- C<sub>12</sub>H<sub>10</sub>Cl<sub>2</sub>HgN<sub>2</sub>O<sub>4</sub> (space group P-1): r2SCAN+rVV10 elastic constant C<sub>45</sub> -6.0 GPa, elastic constant C<sub>46</sub> 3.2 GPa, elastic constant C<sub>56</sub> -1.7 GPa
- KLiI2 (space group Cmcm): r2SCAN+rVV10 DOS effective mass m<sub>d</sub>* of the conduction band 0.34 m₀, effective density of states in the conduction band at 300 K 4.9e+18 cm⁻³, energy separation between the two lowest conduction bands 0.85 eV, effective mass of holes 1.2 m₀, effective hole mass for density of states calculations 1.8 m₀, N<sub>v</sub> at 300 K 6.1e+19 cm⁻³
- Al<sub>2</sub>Pd<sub>9</sub>Fe (space group P4/mmm): r2SCAN meta-GGA Fe-site V<sub>zz</sub> 0.07 ×10²¹ V/m², electric field gradient asymmetry η at the iron nucleus 0.00, Al-site V<sub>zz</sub> -0.07 ×10²¹ V/m², electric field gradient asymmetry η at the aluminum nucleus 0.00, absolute value of eQV_zz/h at the aluminum nucleus 0.238 MHz, frequency of the uppermost Al NQR line 0.071 MHz
- Pd<sub>2</sub>CaSb<sub>2</sub> (space group I4/mmm): r2SCAN meta-GGA DOS(E<sub>F</sub>) (with SOC) 0.35 per eV per atom
- WHBr<sub>6</sub> (space group P-1): r2SCAN+U+rVV10 V/N 27.2 Å³ per atom
- AgNi<sub>2</sub>Ba<sub>8</sub> (space group C2/m): r2SCAN meta-GGA Ba–Ni nearest-neighbor distance 2.98 Å, Ba–Ag nearest-neighbor distance 3.24 Å
- Pd<sub>3</sub>Se<sub>8</sub> (space group R-3): r2SCAN meta-GGA V/N 21.5 Å³ per atom
- Sc<sub>2</sub>YS<sub>3</sub> (space group Immm): r2SCAN meta-GGA formation energy from the elements -2.14 eV/atom
- C<sub>4</sub>H<sub>10</sub>BClN<sub>2</sub>O (space group P-1): HSE06 hybrid DFT calculated band-gap energy 6.86 eV
- Zr2FeAu (space group P4/mmm): r2SCAN meta-GGA reflectivity for light of wavelength 450 nm 46 %, reflectivity for light of wavelength 550 nm 48 %, reflectivity for light of wavelength 633 nm 48 %, reflectivity for light of wavelength 650 nm 48 %
- Os<sub>2</sub>NbTa<sub>3</sub> (space group Cmmm): r2SCAN meta-GGA colour parameter L* 81, CIELAB red-green coordinate a* 0.00, yellowness (b*) 3, CIELAB chroma 3
- Sc<sub>8</sub>As<sub>3</sub>Te<sub>4</sub>S (space group R-3m): r2SCAN meta-GGA average interband contribution to Im(ε) in the 800–2500 nm range 7.8
- Sc2Ni4Ga3 (space group Cmce): r2SCAN meta-GGA hyperbolic bandwidth 0.00 eV, average interband contribution to Im(ε) in the 800–2500 nm range 42
- BiSr<sub>3</sub>KO<sub>6</sub> (space group R-3c): r2SCAN shifted to the HSE06 gap direct absorption edge (α = 1 μm⁻¹) 3.47 eV, calculated E<sub>onset</sub> − E<sub>g</sub> 0.25 eV, direct absorption edge (α = 10 μm⁻¹) 3.95 eV, direct optical absorption coefficient α at λ = 589 nm 0.00 per μm, ideal solar cell efficiency η (thickness L = 0.5 μm, direct absorption) 1.5 %
- Bi<sub>2</sub>CdMgCs<sub>2</sub> (space group P-4m2): r2SCAN + spin-orbit coupling SOC-corrected r2SCAN band gap 0.00 eV
- Ba2Ru3O9(OH) (space group P212121): r2SCAN meta-GGA a-axis electron effective mass 0.66 m₀, m<sub>e</sub>*[010] 8.0 m₀, c-axis electron effective mass 38 m₀
- Au<sub>4</sub>Pd<sub>5</sub> (space group C2/m): r2SCAN meta-GGA shear elastic modulus 32.9 GPa, modulus of elasticity in tension 92.8 GPa, ν 0.41, density 15.2 g cm⁻³, bulk modulus B 170 GPa, A<sub>U</sub> 6.2
- LaCaBa<sub>2</sub>S<sub>4</sub> (space group P2/m): r2SCAN+rVV10 product of resistivity and electron mean free path along the least favourable axis 36.2 ×10⁻¹⁶ Ω m²
- Ba3Tm2O5Cl2 (space group I4/mmm): r2SCAN shifted to the HSE06 gap (remark: 4f levels left out) direct absorption edge (α = 1 μm⁻¹) 6.14 eV, calculated E<sub>onset</sub> − E<sub>g</sub> 0.89 eV, direct absorption edge (α = 10 μm⁻¹) 6.48 eV, direct optical absorption coefficient α at λ = 589 nm 0.00 per μm, ideal solar cell efficiency η (thickness L = 0.5 μm, direct absorption) 0.0 %
- Pd3Hg (space group I4/mmm): r2SCAN meta-GGA average interband contribution to Im(ε) in the 800–2500 nm range 38
- WIn<sub>3</sub>O<sub>7</sub> (space group P1): r2SCAN+U bulk modulus K 173 GPa
- Zn<sub>4</sub>Cu<sub>3</sub>Ir<sub>2</sub> (space group C2/m): r2SCAN meta-GGA elastic constant C<sub>11</sub> 259 GPa, elastic constant C<sub>12</sub> 158 GPa, elastic constant C<sub>13</sub> 113 GPa, elastic constant C<sub>22</sub> 227 GPa, elastic constant C<sub>23</sub> 138 GPa, elastic constant C<sub>33</sub> 260 GPa
- Ba2PbUS6 (space group C2/m): r2SCAN+rVV10 U–S nearest-neighbor distance 2.54 Å, Pb–S nearest-neighbor distance 2.83 Å, Ba–S nearest-neighbor distance 3.12 Å
- Zr3Pd2PtIn3 (space group P-62m): r2SCAN meta-GGA electronic density of states at the Fermi level N(E<sub>F</sub>) 0.32 per eV per atom